| compound | case | functional | remark | isotropic HFCC of ²⁹Si [MHz] | anisotropic ²⁹Si hyperfine constant b (A∥ = a + 2b) [MHz] |
|---|---|---|---|---|---|
| silicon (Si) | B$_{Si}$-Al$_{Si}$ associate, charge -1, spin 1/2, about C3v symmetry, nucleus: Si with 4 Si at 2.36 to 2.37 Å, 5.75 Å from the atom with the most spin, mean of 3 alike | PBEsol on HSE06 geometries | probably depends on the cell's size; the isotropic part lacks core polarization | -3.06 | -1.29 |
| alpha-quartz silica | P$_{Si}$-P$_{Si}$ associate, charge +1, spin 1/2, about C1 symmetry, nucleus: Si with 4 O at 1.60 to 1.64 Å, 3.01 Å from the atom with the most spin | DD-PBE0 on HSE06 geometries | this charge is never the stable one; the isotropic part lacks core polarization | 3.63 | -0.79 |